Calculations on K2AcLaS4 (space group P2/m) with r2SCAN meta-GGA yield a static permittivity of 12.

Calculations on ClFO6S2Sc2 (space group No. 6) with GGA-PBEsol yield a static permittivity of 9.

With r2SCAN meta-GGA, we obtain for I4InK2Na (space group No. 10) a static permittivity of 9.

With N12, we obtain for BC4CuN4 (space group No. 215) (+2.4% biaxial strain in the (111) plane, other dimensions held) a static permittivity of 3.

With GGA-PBEsol, we obtain for Sr4CaTe5 (space group I4/mmm) a static permittivity of 12.

Calculations on ClLaO3S (space group No. 11) with r2SCAN+D3(BJ)-ATM yield a static permittivity of 9.

With DFT-LDA, we obtain for ordered Rb0.5Na0.5Br (space group No. 166) a static permittivity of 6.

With GGA-PBEsol, we obtain for Cs2MgC2O6 (space group R-3m) (remark: doubtful: it relaxed to a cell whose proportions differ from the given one's by over 8%) a static permittivity of 6.

Calculations on Ge3O2Se4 (space group No. 1) with GGA-PBEsol yield a static permittivity of 14.

With r2SCAN+D3(BJ)-ATM, we obtain for B2CsNbO6 (space group No. 166) a static permittivity of 11.

With GGA-PBEsol, we obtain for ordered In0.2Ga0.6Al0.2N (space group No. 160) (remark: doubtful) a static permittivity of 11.

With r2SCAN meta-GGA, we obtain for Rb2SrCd2O4 (space group C2/m) (on the lattice of Rb2BaCd2O4) a static permittivity of 10.

With GGA-PBEsol, we obtain for AlIn3Ga2As2P4 (space group C2) (remark: doubtful) a static permittivity of 14.

Calculations on MgCdZn3Te5 (space group Imm2) with GGA-PBEsol (remark: doubtful) yield a static permittivity of 11.

Calculations on CdSc2S4 (space group P-42m) (on the lattice of CdAl2S4) with GGA-PBEsol yield a static permittivity of 10.

With r2SCAN meta-GGA, we obtain for CaFHO (space group No. 31) a static permittivity of 7.

Calculations on Ag2Ba2Cd2S5 (space group No. 12) with GGA-PBEsol (remark: doubtful) yield a static permittivity of 16.

Calculations on CdGeSe4Zn (space group No. 82) (+1.2% uniaxial strain along [100]) with GGA-PBEsol (remark: doubtful) yield a static permittivity of 12.

Calculations on BiCuO2 (space group No. 12) with GGA-PBEsol (remark: doubtful) yield a static permittivity of 28.

With r2SCAN meta-GGA, we obtain for Cl6CsNa2Rh (space group No. 148) (at 4 GPa) a static permittivity of 5.

With GGA-PBEsol, we obtain for Ga2Na2OSe3 (space group No. 5) (+1% uniaxial strain along [010], other dimensions held) a static permittivity of 12.

Calculations on K2O3Te (space group No. 150) with GGA-PBEsol yield a static permittivity of 8.

With r2SCAN meta-GGA, we obtain for MgZn4S5 (space group I-4) a static permittivity of 8.

With r2SCAN meta-GGA, we obtain for Cl6Cs2LiRh (space group No. 164) a static permittivity of 7.

With r2SCAN meta-GGA, we obtain for BGaLi2S4 (space group No. 82) a static permittivity of 8.

With GGA-PBEsol, we obtain for As2In2ORb2 (space group No. 12) (remark: doubtful) a static permittivity of 14.

Experimentally, unstrained MgTe (β, wurtzite, P63mc) has a static permittivity of 6.1. Calculations on NiAs-type MgTe (space group No. 194) (+4.5% shear strain between [1-100] and [11-20]) with GGA-PBEsol yield a static permittivity of 19.

With r2SCAN meta-GGA, we obtain for CdHe2HfF6 (space group Fm-3m) a static permittivity of 6.

With GGA-PBEsol, we obtain for ordered Cs0.5K0.5CaSb (space group No. 99) a static permittivity of 13.

Calculations on O3SrZn2 (space group No. 71) with GGA-PBEsol yield a static permittivity of 26.

Calculations on ordered MgSnP1.5As0.5 (space group No. 5) with GGA-PBEsol (remark: doubtful) yield a static permittivity of 13.

With r2SCAN meta-GGA, we obtain for BrCl2F6K3 (space group No. 12) a static permittivity of 6.